First-principles data

Crystal & Space group & Case & Method & Result \\
\hline
CaNi$_{2}$AlIn & I$\bar{4}$m2, tetragonal & - & DFT-PBEsol & DOS within ~0.2 eV of E$_{F}$ 0.600 states/eV per atom \\
HfZrTiS6 & Cm & - & r2SCAN+D3(BJ) & ΔH$_{f}$ -1.76 eV atom⁻¹ \\
C$_{9}$H$_{8}$ClNO$_{3}$ & P$\bar{1}$, triclinic & at 1.5 GPa & HSE06+D3 & calculated minimum direct band gap 4.291 eV \\
K$_{4}$Mg$_{2}$SnSi & Amm2, orthorhombic & - & mBEEF & volume 36.9 Å^3/atom \\